First-principles data

## amorphous gallium zinc oxide with an atomic Ga:Zn ratio of 1:1, O atom (bonded to 2 Ga and 1 Zn; 3.37 Å from the defect) at an O vacancy (charge +2; the missing O was bonded to 4 Zn; nearest metals Zn at 1.8 Å, Zn at 2.1 Å, Zn at 2.4 Å, Zn at 2.5 Å and Ga at 3.0 Å)
r2SCAN meta-GGA results
remark: not checked against measurements; a learned potential made the glass; without the cell's charged background, about 0.2 eV higher per unit of positive charge; with the core hole its sign may differ
initial-state O 1s binding-energy shift (relative to its element's mean in the defect-free film): -0.04 eV
initial-state O 1s binding-energy shift (relative to the same atom without the defect): -0.25 eV

## amorphous 1:4:1 indium-gallium-zinc oxide, O atom (bonded to 1 In, 1 Ga and 1 Zn; 3.85 Å from the defect) at an O vacancy (charge +2; the missing O was bonded to 1 In and 3 Ga; nearest metals Ga at 2.1 Å, Ga at 2.2 Å, Ga at 2.3 Å, In at 2.5 Å and Ga at 3.1 Å)
r2SCAN meta-GGA results
remark: not checked against measurements; a learned potential made the glass; includes a lasting rearrangement of the glass; without the cell's charged background, about 0.2 eV higher per unit of positive charge; with the core hole its sign may differ
initial-state O 1s binding-energy shift (relative to its element's mean in the defect-free film): -0.60 eV
initial-state O 1s binding-energy shift (relative to the same atom without the defect): -0.26 eV

## amorphous indium gallium oxide with an atomic In:Ga ratio of 1:1, O atom (bonded to 1 In and 2 Ga; to 2 In and 2 Ga without the defect; 2.51 Å from the defect) at an O vacancy (charge +2; the missing O was bonded to 3 In and 1 Ga; nearest metals In at 2.3 Å, Ga at 2.4 Å, In at 2.6 Å, In at 2.8 Å and In at 3.8 Å)
r2SCAN meta-GGA results
remark: not checked against measurements; a learned potential made the glass; without the cell's charged background, about 0.2 eV higher per unit of positive charge; with the core hole its sign may differ
initial-state O 1s binding-energy shift (relative to its element's mean in the defect-free film): 0.77 eV
initial-state O 1s binding-energy shift (relative to the same atom without the defect): 0.46 eV

## amorphous Ga-Zn oxide (Ga:Zn = 1:2), O atom (bonded to 4 Zn; to 5 Zn without the defect; 2.86 Å from the defect) at an O vacancy holding one H (charge +1; as H on metal; the missing O was bonded to 1 Ga and 3 Zn; nearest metals Ga at 1.9 Å, Zn at 2.0 Å, Zn at 2.5 Å, Zn at 2.6 Å and Zn at 3.5 Å)
r2SCAN meta-GGA results
remark: not checked against measurements; a learned potential made the glass; without the cell's charged background, about 0.2 eV higher per unit of positive charge; with the core hole its sign may differ
initial-state O 1s binding-energy shift (relative to its element's mean in the defect-free film): 0.21 eV
initial-state O 1s binding-energy shift (relative to the same atom without the defect): -0.05 eV

## am-In2O3, O atom (of a hydroxyl; neighbours In at 2.27 Å (which has 5 O), In at 2.30 Å (4 O), In at 2.31 Å (5 O); H at 0.985 Å; 0.99 Å from the defect) at an O vacancy holding two H (charge +2; as one H on metal and a hydroxyl; the missing O was bonded to 3 In; nearest metals In at 2.2 Å, In at 2.3 Å, In at 2.4 Å, In at 3.2 Å and In at 3.2 Å)
r2SCAN meta-GGA results
remark: not checked against measurements; a learned potential made the glass; without the cell's charged background, about 0.2 eV higher per unit of positive charge; with the core hole its sign may differ
initial-state O 1s binding-energy shift (relative to its element's mean in the defect-free film): 0.90 eV
initial-state O 1s binding-energy shift (relative to the same atom without the defect): 1.52 eV

## amorphous indium gallium oxide with an atomic In:Ga ratio of 1:2, O atom (bonded to 3 Ga; 2.89 Å from the defect) at an O vacancy (charge +2; the missing O was bonded to 3 Ga; nearest metals Ga at 2.1 Å, Ga at 2.4 Å, Ga at 2.5 Å, In at 3.2 Å and Ga at 3.3 Å)
r2SCAN meta-GGA results
remark: not checked against measurements; a learned potential made the glass; without the cell's charged background, about 0.2 eV higher per unit of positive charge; with the core hole its sign may differ
initial-state O 1s binding-energy shift (relative to its element's mean in the defect-free film): 0.81 eV
initial-state O 1s binding-energy shift (relative to the same atom without the defect): 0.54 eV

## amorphous 2:1:3 indium-gallium-zinc oxide, O atom (bonded to 1 In, 1 Ga and 2 Zn; 2.66 Å from the defect) at an O vacancy holding one H (charge -1; as H on metal; the missing O was bonded to 2 In and 1 Ga; nearest metals In at 1.9 Å, Ga at 1.9 Å, In at 2.4 Å, Zn at 2.6 Å and Zn at 3.3 Å)
r2SCAN meta-GGA results
remark: not checked against measurements; a learned potential made the glass; it may ionize in a larger cell; metals trap two of the electrons, and in HSE06 such forms are almost never as stable as charge +1; without the cell's charged background, about 0.2 eV higher per unit of positive charge; with the core hole its sign may differ
initial-state O 1s binding-energy shift (relative to its element's mean in the defect-free film): 0.06 eV
initial-state O 1s binding-energy shift (relative to the same atom without the defect): -0.01 eV

## amorphous In-Ga-Zn oxide (In:Ga:Zn = 1:1:2), O atom (bonded to 1 In, 1 Ga and 2 Zn; to 1 In, 1 Ga and 1 Zn without the defect; 2.80 Å from the defect) at interstitial H (charge +1; as a hydroxyl; nearest metals Zn at 2.4 Å, Zn at 2.4 Å, Zn at 2.5 Å, In at 2.7 Å and Zn at 2.8 Å)
r2SCAN meta-GGA results
remark: not checked against measurements; a learned potential made the glass; includes a lasting rearrangement of the glass; without the cell's charged background, about 0.2 eV higher per unit of positive charge; with the core hole its sign may differ
initial-state O 1s binding-energy shift (relative to its element's mean in the defect-free film): 0.45 eV
initial-state O 1s binding-energy shift (relative to the same atom without the defect): 0.63 eV

## amorphous 10:1:1 indium-gallium-zinc oxide, O atom (bonded to 4 In; 2.92 Å from the defect) at an O vacancy holding one H (charge -1; as H on metal; the missing O was bonded to 3 In; nearest metals In at 1.8 Å, In at 2.2 Å, In at 2.2 Å, In at 2.9 Å and In at 3.6 Å)
r2SCAN meta-GGA results
remark: not checked against measurements; a learned potential made the glass; it may ionize in a larger cell; metals trap two of the electrons, and in HSE06 such forms are almost never as stable as charge +1; without the cell's charged background, about 0.2 eV higher per unit of positive charge; with the core hole its sign may differ
initial-state O 1s binding-energy shift (relative to its element's mean in the defect-free film): 0.00 eV
initial-state O 1s binding-energy shift (relative to the same atom without the defect): -0.14 eV

## amorphous In-Ga-Zn oxide (In:Ga:Zn = 1:2:1), O atom (bonded to 1 In, 1 Ga and 1 Zn; 2.66 Å from the defect) at an O vacancy holding one H (charge -1; as H on metal; the missing O was bonded to 1 In and 2 Ga; nearest metals Ga at 1.9 Å, In at 2.0 Å, Ga at 2.5 Å, Zn at 2.7 Å and In at 3.1 Å)
r2SCAN meta-GGA results
remark: not checked against measurements; a learned potential made the glass; metals trap two of the electrons, and in HSE06 such forms are almost never as stable as charge +1; includes a lasting rearrangement of the glass; without the cell's charged background, about 0.2 eV higher per unit of positive charge; with the core hole its sign may differ
initial-state O 1s binding-energy shift (relative to its element's mean in the defect-free film): 0.17 eV
initial-state O 1s binding-energy shift (relative to the same atom without the defect): 0.07 eV

## amorphous indium gallium oxide with an atomic In:Ga ratio of 1:5, O atom (bonded to 1 In and 2 Ga; 3.91 Å from the defect) at an O vacancy (charge 0; the missing O was bonded to 1 In and 2 Ga; nearest metals Ga at 1.5 Å, In at 1.8 Å, Ga at 2.3 Å, Ga at 3.2 Å and Ga at 3.4 Å)
r2SCAN meta-GGA results
remark: not checked against measurements; a learned potential made the glass; with the core hole its sign may differ
initial-state O 1s binding-energy shift (relative to its element's mean in the defect-free film): 0.10 eV
initial-state O 1s binding-energy shift (relative to the same atom without the defect): -0.03 eV

## amorphous In-Ga-Zn oxide (In:Ga:Zn = 2:3:1), O atom (bonded to 2 Ga; to 1 In and 2 Ga without the defect; 3.29 Å from the defect) at an O vacancy (charge +2; the missing O was bonded to 1 In and 2 Ga; nearest metals Ga at 2.2 Å, In at 2.2 Å, Ga at 2.8 Å, Zn at 3.0 Å and In at 3.1 Å)
r2SCAN meta-GGA results
remark: not checked against measurements; a learned potential made the glass; without the cell's charged background, about 0.2 eV higher per unit of positive charge; with the core hole its sign may differ
initial-state O 1s binding-energy shift (relative to its element's mean in the defect-free film): -0.07 eV
initial-state O 1s binding-energy shift (relative to the same atom without the defect): -0.17 eV

## amorphous 3:1:1 indium-gallium-zinc oxide, O atom (bonded to 1 In, 1 Ga and 2 Zn; 2.94 Å from the defect) at interstitial H (charge -1; as H on metal; nearest metals In at 1.9 Å, In at 2.2 Å, Ga at 2.8 Å, Zn at 2.9 Å and In at 2.9 Å)
r2SCAN meta-GGA results
remark: not checked against measurements; a learned potential made the glass; usually not the lowest form at this charge; without the cell's charged background, about 0.2 eV higher per unit of positive charge; with the core hole its sign may differ
initial-state O 1s binding-energy shift (relative to its element's mean in the defect-free film): 0.73 eV
initial-state O 1s binding-energy shift (relative to the same atom without the defect): 0.01 eV

## amorphous In-Zn oxide (In:Zn = 1:1), O atom (bonded to 3 In and 1 Zn; 3.59 Å from the defect) at an O vacancy (charge 0; the missing O was bonded to 3 In and 1 Zn; nearest metals Zn at 1.6 Å, In at 2.0 Å, In at 2.0 Å, In at 2.9 Å and In at 3.1 Å)
r2SCAN meta-GGA results
remark: not checked against measurements; a learned potential made the glass; with the core hole its sign may differ
initial-state O 1s binding-energy shift (relative to its element's mean in the defect-free film): 0.06 eV
initial-state O 1s binding-energy shift (relative to the same atom without the defect): -0.15 eV

## amorphous In-Ga-Zn oxide (In:Ga:Zn = 4:1:1), O atom (neighbours In at 2.14 Å (which has 5 O), In at 2.16 Å (5 O), In at 2.21 Å (5 O), In at 2.23 Å (6 O); 2.68 Å from the defect) at an O vacancy holding one H (charge +1; as H on metal; the missing O was bonded to 4 In; nearest metals In at 2.1 Å, In at 2.2 Å, In at 2.3 Å, In at 2.8 Å and In at 3.8 Å)
r2SCAN meta-GGA results
remark: not checked against measurements; a learned potential made the glass; without the cell's charged background, about 0.2 eV higher per unit of positive charge; with the core hole its sign may differ
initial-state O 1s binding-energy shift (relative to its element's mean in the defect-free film): 0.45 eV
initial-state O 1s binding-energy shift (relative to the same atom without the defect): 0.35 eV

## amorphous indium gallium oxide with an atomic In:Ga ratio of 2:1, O atom (bonded to 2 In and 1 Ga; 3.14 Å from the defect) at interstitial H (charge +1; as a hydroxyl; nearest metals In at 2.5 Å, In at 2.6 Å, In at 2.8 Å, Ga at 2.8 Å and In at 3.1 Å)
r2SCAN meta-GGA results
remark: not checked against measurements; a learned potential made the glass; without the cell's charged background, about 0.2 eV higher per unit of positive charge; with the core hole its sign may differ
initial-state O 1s binding-energy shift (relative to its element's mean in the defect-free film): 0.58 eV
initial-state O 1s binding-energy shift (relative to the same atom without the defect): 0.14 eV

## amorphous 2:1:2 indium-gallium-zinc oxide, O atom (bonded to 3 In and 1 Zn; 3.29 Å from the defect) at interstitial H (charge -1; as a hydroxyl; nearest metals Zn at 2.4 Å, In at 2.5 Å, Zn at 2.7 Å, In at 2.9 Å and In at 3.0 Å)
r2SCAN meta-GGA results
remark: not checked against measurements; a learned potential made the glass; it may ionize in a larger cell; metals trap two of the electrons, and in HSE06 such forms are almost never as stable as charge +1; without the cell's charged background, about 0.2 eV higher per unit of positive charge; with the core hole its sign may differ
initial-state O 1s binding-energy shift (relative to its element's mean in the defect-free film): -0.10 eV
initial-state O 1s binding-energy shift (relative to the same atom without the defect): -0.11 eV

## amorphous In-Zn oxide (In:Zn = 1:5), O atom (bonded to 4 Zn; 2.27 Å from the defect) at interstitial H (charge +1; as a hydroxyl; nearest metals Zn at 2.4 Å, Zn at 2.4 Å, Zn at 2.6 Å, Zn at 2.6 Å and In at 2.7 Å)
r2SCAN meta-GGA results
remark: not checked against measurements; a learned potential made the glass; without the cell's charged background, about 0.2 eV higher per unit of positive charge; with the core hole its sign may differ
initial-state O 1s binding-energy shift (relative to its element's mean in the defect-free film): 0.30 eV
initial-state O 1s binding-energy shift (relative to the same atom without the defect): 0.10 eV

## amorphous gallium zinc oxide with an atomic Ga:Zn ratio of 1:5, O atom (bonded to 4 Zn; 3.47 Å from the defect) at an O vacancy with one H 2.3 Å away (charge -1; as H on metal; the missing O was bonded to 2 Ga and 1 Zn; the metals nearest to the vacant site are Ga at 1.6 Å, Ga at 1.8 Å, Zn at 2.5 Å, Zn at 2.9 Å and Zn at 3.3 Å)
r2SCAN meta-GGA results
remark: not checked against measurements; a learned potential made the glass; metals trap two of the electrons, and in HSE06 such forms are almost never as stable as charge +1; without the cell's charged background, about 0.2 eV higher per unit of positive charge; with the core hole its sign may differ
initial-state O 1s binding-energy shift (relative to its element's mean in the defect-free film): -0.32 eV
initial-state O 1s binding-energy shift (relative to the same atom without the defect): 0.17 eV

## amorphous 3:2:1 indium-gallium-zinc oxide, O atom (of a hydroxyl; neighbours Ga at 2.10 Å (which has 5 O), In at 2.14 Å (5 O), In at 2.33 Å (6 O); H at 0.973 Å; 0.97 Å from the defect) at interstitial H (charge -1; as a hydroxyl; nearest metals Ga at 2.6 Å, In at 2.7 Å, In at 2.8 Å, In at 3.0 Å and In at 3.4 Å)
r2SCAN meta-GGA results
remark: not checked against measurements; a learned potential made the glass; it may ionize in a larger cell; metals trap two of the electrons, and in HSE06 such forms are almost never as stable as charge +1; without the cell's charged background, about 0.2 eV higher per unit of positive charge; with the core hole its sign may differ
initial-state O 1s binding-energy shift (relative to its element's mean in the defect-free film): 0.77 eV
initial-state O 1s binding-energy shift (relative to the same atom without the defect): 0.85 eV

## amorphous gallium zinc oxide with an atomic Ga:Zn ratio of 5:1, O atom (bonded to 1 Ga and 3 Zn; 3.82 Å from the defect) at an O vacancy (charge 0; the missing O was bonded to 1 Ga and 2 Zn; nearest metals Ga at 1.5 Å, Zn at 1.6 Å, Zn at 2.5 Å, Ga at 3.2 Å and Ga at 3.5 Å)
r2SCAN meta-GGA results
remark: not checked against measurements; a learned potential made the glass; with the core hole its sign may differ
initial-state O 1s binding-energy shift (relative to its element's mean in the defect-free film): -0.52 eV
initial-state O 1s binding-energy shift (relative to the same atom without the defect): 0.03 eV

## amorphous indium zinc oxide with an atomic In:Zn ratio of 1:2, O atom (bonded to 2 In and 2 Zn; 2.78 Å from the defect) at an O vacancy (charge 0; the missing O was bonded to 5 Zn; nearest metals Zn at 1.7 Å, Zn at 1.8 Å, Zn at 2.0 Å, Zn at 2.1 Å and Zn at 2.5 Å)
r2SCAN meta-GGA results
remark: not checked against measurements; a learned potential made the glass; it may ionize in a larger cell; with the core hole its sign may differ
initial-state O 1s binding-energy shift (relative to its element's mean in the defect-free film): -0.07 eV
initial-state O 1s binding-energy shift (relative to the same atom without the defect): -0.15 eV

## amorphous InGaZnO4 (cooled at 3 K/ps), O atom (bonded to 2 In and 1 Zn; 3.49 Å from the defect) at an O vacancy with one H 3.4 Å away (charge -1; as H on metal; the missing O was bonded to 2 Ga and 2 Zn; the metals nearest to the vacant site are Zn at 1.3 Å, Zn at 1.6 Å, Ga at 2.3 Å, In at 2.8 Å and Ga at 3.2 Å)
r2SCAN meta-GGA results
remark: not checked against measurements; a learned potential made the glass; it may ionize in a larger cell; metals trap two of the electrons, and in HSE06 such forms are almost never as stable as charge +1; without the cell's charged background, about 0.2 eV higher per unit of positive charge; with the core hole its sign may differ
initial-state O 1s binding-energy shift (relative to its element's mean in the defect-free film): -0.19 eV
initial-state O 1s binding-energy shift (relative to the same atom without the defect): -0.22 eV

## amorphous In-Zn oxide (In:Zn = 5:1), O atom (bonded to 3 In and 1 Zn; 2.56 Å from the defect) at an O vacancy (charge +2; the missing O was bonded to 2 In and 1 Zn; nearest metals Zn at 2.1 Å, In at 2.5 Å, In at 2.5 Å, Zn at 2.6 Å and In at 3.4 Å)
r2SCAN meta-GGA results
remark: not checked against measurements; a learned potential made the glass; without the cell's charged background, about 0.2 eV higher per unit of positive charge; with the core hole its sign may differ
initial-state O 1s binding-energy shift (relative to its element's mean in the defect-free film): 0.62 eV
initial-state O 1s binding-energy shift (relative to the same atom without the defect): 0.38 eV